[DFT-PBEsol] ordered InP0.875As0.125 (Amm2, orthorhombic), neutral vacant In site (site 2 of 6), supercell size: 32 atoms, reference: pure elements: E_f = 4.11 eV
[DFT-PBEsol] Ba3Pd4Au4 (I-42m, tetragonal), neutral interstitial N, supercell size: 33 atoms, reference: pure elements: E_f = 1.20 eV
[AM05] LiAgAl2S4 (I-4, tetragonal), neutral vacant Al site (site 2 of 2), supercell size: 32 atoms, reference: pure elements (remark: doubtful: it includes the strain energy of another functional's geometry): E_f = 6.15 eV
[DFT-r2SCAN] Ni3Bi2Se2 (I213), neutral Ni vacancy, 28-atom cell, from the pure elements: E_f = 0.33 eV
[BEEF-vdW] VPd9Zn2 (P4/mmm, tetragonal), neutral vacant Pd site (site 3 of 4), supercell size: 48 atoms, reference: pure elements (remark: doubtful: it includes the strain energy of another functional's geometry): E_f = 0.97 eV
[r²SCAN+D3(BJ)-ATM] In7As6Sb (P1, triclinic), neutral vacant In site (site 6 of 7), supercell size: 28 atoms, reference: pure elements (remark: doubtful: it includes the strain energy of another functional's geometry): E_f = 3.25 eV
[DFT-r2SCAN] Tl2Fe3S4 (C2/m, monoclinic), neutral vacant Tl site, supercell size: 36 atoms, reference: pure elements (remark: doubtful: the cells may be in different spin or electronic states, so their differences needn't come from the stated change): E_f = -5.16 eV
[DFT-r2SCAN] Y3PdZn2 (P4/mmm, tetragonal), neutral interstitial N, supercell size: 24 atoms, reference: pure elements: E_f = -1.98 eV
[DFT-PBEsol] Mg2PbF6 (P-31m, trigonal), neutral Mg interstitial, supercell size: 27 atoms, reference: pure elements: E_f = 1.06 eV
[r²SCAN+SOC] CaZr3N4 (P6_3/mmc, hexagonal), neutral vacant Zr site (site 2 of 2), supercell size: 48 atoms, reference: pure elements (remark: doubtful: it includes the strain energy of another functional's geometry): E_f = 4.46 eV
[DFT-r2SCAN] Ba3ZrTa2O9 (P4/mmm), neutral Ba vacancy (site 1 of 2), 30-atom cell, from the pure elements: E_f = 2.26 eV
[DFT-HSE06] CsAgCl3 (I4/mmm, tetragonal), neutral Ag on the Cl site (5-fold site), supercell size: 40 atoms, reference: pure elements (remark: doubtful: it includes the strain energy of another functional's geometry): E_f = 0.68 eV
[DFT-HSE06] Y3Sc3In2N8 (Pm), neutral In vacancy (site 2 of 2), 32-atom cell, from the pure elements (remark: doubtful: it includes the strain energy of another functional's geometry): E_f = 6.39 eV
[DFT-HSE06] Co4InSe8 (F-43m), neutral Se vacancy (4-fold site), 26-atom cell, from the pure elements (remark: doubtful: it includes the strain energy of another functional's geometry): E_f = 2.10 eV
[DFT-r2SCAN] NbRhPtZn (I-4m2, tetragonal), neutral Rh on the Zn site, supercell size: 32 atoms, reference: pure elements: E_f = -0.22 eV
[DFT-HSE06] Mg2CuAs2O8 (P-1, triclinic), neutral vacant O site (site 4 of 4), supercell size: 26 atoms, reference: pure elements: E_f = 3.05 eV